At the rev-vdW-DF2 level, an ordered monolayer of the thiol C6H6S (R-SH → RS* + ½ H2, R = phenyl) on (111) face of bare palladium (5.09 molecules per nm², 2 per cell) (remark: r2SCAN+rVV10's magnetism here may be an artefact) shows an avg. no. of bonds to substrate of 3 per molecule and a mean molecule–substrate sulfur–palladium bond distance of 2.28 Å.